Cd2HgSSeTe (C2, monoclinic) | r2SCAN meta-GGA | hole effective mass (harmonic mean over directions): 0.138 m0 | mixing enthalpy with respect to Imm2 Cd3SSeTe and Imm2 Hg3SSeTe: -7.098 meV/atom
B8P6SbAs (Amm2, orthorhombic) | GLLB-SC | hole effective mass (harmonic mean over directions): 0.282 m0
BiGaO3 (Cm, monoclinic) | DFT (PBEsol) | hole effective mass (harmonic mean over directions): 0.854 m0
K2AuBr5 (I4mm) | LAK | hole effective mass (harmonic mean over directions): 0.488 m0
Na8Mo2N4SO3 (P1) | r2SCAN meta-GGA (remark: doubtful) | hole effective mass (harmonic mean over directions): 6.508 m0
Cs2Li3At5 (C2/m) | DFT (PBEsol) | hole effective mass (harmonic mean over directions): 0.731 m0
RbNbCl6 (R-3, rhombohedral) | sX-LDA (remark: doubtful) | hole effective mass (harmonic mean over directions): 2.418 m0
ordered W0.5Mo0.5O3 (Pm, monoclinic) | DFT-LDA | hole effective mass (harmonic mean over directions): 1.702 m0
Pb8SeS5Te2 (Fmm2) | vdW-DF-cx | hole effective mass (harmonic mean over directions): 0.171 m0
MgCd2STe2 (P3m1, trigonal) | r2SCAN meta-GGA | hole effective mass (harmonic mean over directions): 0.318 m0
Na8Mo2N4S3O (P1) | DFT (PBEsol) (remark: doubtful) | hole effective mass (harmonic mean over directions): 4.729 m0
strontium zincate (SrZnO2) (P3_121, trigonal) | r2SCAN meta-GGA | hole effective mass (harmonic mean over directions): 2.451 m0 | isotropic shear modulus μ (Hill approximation): 32.86 GPa | Young's modulus E in the Hill approximation: 89.08 GPa | C11: 152.4 GPa | C12: 94.12 GPa | C13: 74.49 GPa
ordered RbNaCdTe1.5Se0.5 (Pm, monoclinic) | DFT (PBEsol) | hole effective mass (harmonic mean over directions): 0.438 m0 | highest Gamma-point phonon wavenumber of the calculated cell: 207.0 cm⁻¹
alpha-anhydrous magnesium chloride, isolated sheet, number of layers: 2 | DFT-LDA | hole effective mass (harmonic mean over directions): 6.521 m0
KRb4AuO2Te (P4/mmm, tetragonal) | OFR2 (remark: doubtful) | hole effective mass (harmonic mean over directions): 1.966 m0
CsGaSe2 (C2/c, monoclinic) | DFT (PBEsol) | hole effective mass (harmonic mean over directions): 1.253 m0 | isotropic shear modulus μ (Hill approximation): 6.87 GPa | Young's modulus E in the Hill approximation: 17.64 GPa | isotropic Poisson ratio (VRH): 0.284 | aggregate compressional wave velocity VP: 2.249 km/s
Ca2Cd2P3 (C2/m, monoclinic) | DFT (PBEsol) | hole effective mass (harmonic mean over directions): 0.316 m0
InGaAl4N2P4 (Cm) | PBEsol+D3(BJ) | hole effective mass (harmonic mean over directions): 0.526 m0
AgAlSSe (Cc, monoclinic) | DFT (PBEsol) | hole effective mass (harmonic mean over directions): 0.445 m0 | isotropic shear modulus μ (Hill approximation): 19.49 GPa | Young's modulus E in the Hill approximation: 53.20 GPa | highest Gamma-point phonon wavenumber of the calculated cell: 426.5 cm⁻¹ | isotropic Poisson ratio (VRH): 0.365 | aggregate compressional wave velocity VP: 4.471 km/s
Al3PAs2 (Imm2, orthorhombic) | TPSS | hole effective mass (harmonic mean over directions): 0.330 m0
ordered InGaSe2.5Te0.5 (Cm, monoclinic) | BEEF-vdW (remark: doubtful: the gap is so narrow that the bands may be inverted) | hole effective mass (harmonic mean over directions): 0.521 m0
SrLaAgSTe2 (Cmcm, orthorhombic) | r2SCAN meta-GGA | hole effective mass (harmonic mean over directions): 0.577 m0
germanium(II) iodide (GeI2) (R-3m, rhombohedral) | rVV10 | hole effective mass (harmonic mean over directions): 1.736 m0
Zn7HgSe2Te4S2 (P1) | DFT (PBEsol) | hole effective mass (harmonic mean over directions): 0.200 m0 | mixing enthalpy with respect to Cm Zn4SeTe2S and Cm Hg4SeTe2S: 1.262 meV/atom
MgCd2Cl6 (C2/m), sheet, 1 layer | DFT-LDA (remark: doubtful) | hole effective mass (harmonic mean over directions): 1.215 m0
barium pyroselenite (BaSe2O5) (C2/c, monoclinic) | r²SCAN+D3(BJ) | hole effective mass (harmonic mean over directions): 1.346 m0
ordered AgInTe1.75Se0.25 (P1, triclinic) | r2SCAN meta-GGA (remark: doubtful: the gap is so narrow that the bands may be inverted) | hole effective mass (harmonic mean over directions): 0.204 m0
BaSrRu2Te2O12 (C2) | r2SCAN meta-GGA | hole effective mass (harmonic mean over directions): 2.018 m0 | maximum atom-resolved spin moment: 1.284 Bohr magnetons | mixing enthalpy with respect to P312 SrRuTeO6 and P312 BaRuTeO6: 7.079 meV/atom
CaGaBSnO6 (R3, rhombohedral) | DFT (PBEsol) (remark: doubtful) | hole effective mass (harmonic mean over directions): 1.306 m0
CdBe2Se2S (Cc, monoclinic) | DFT (PBEsol) | hole effective mass (harmonic mean over directions): 0.420 m0 | mixing enthalpy with respect to Cc CdBe2S3 and Cc CdBe2Se3: 5.414 meV/atom
FrAgS (Cmcm, orthorhombic) | r²SCAN+rVV10 | hole effective mass (harmonic mean over directions): 1.068 m0
RbNa2TaSe4 (I-42m) | BEEF-vdW | hole effective mass (harmonic mean over directions): 1.171 m0